Calculated properties

| Formula | System | Method | Remark | min E_seg vs. substitutional solute in bulk CoSi2 (E_seg < 0: segregation favored) [eV] |
|---|---|---|---|---|
| Mg_Si substitutional defect at the Σ11 (113) symmetric [1-10]-tilt grain boundary in fluorite CoSi2 | solute coverage of one atom per 0.94 nm² | RPBE | not checked against measurements | -1.02 |